Computed values

## Mn5Cd4Te9 (space group I-4m2)
r²SCAN+rVV10 results
D_calc: 5.32 g/cc
cohesion energy: 3.04 eV atom⁻¹

## Pd2Li (space group R-3m)
rev-vdW-DF2 results
D_calc: 8.57 g/cc
E_hull (compound itself excluded from the hull): 85 meV per atom
electronic DOS g(EF): 0.60 per eV per atom

## Hf2CuS4 (space group Fd-3m)
DFT-r2SCAN results
D_calc: 6.63 g/cc
cohesion energy: 5.58 eV atom⁻¹
electronic DOS g(EF): 0.353 per eV per atom

## WMoO6 (space group P-1)
r²SCAN+U results
D_calc: 5.92 g/cc
E_hull (compound itself excluded from the hull): 7 meV per atom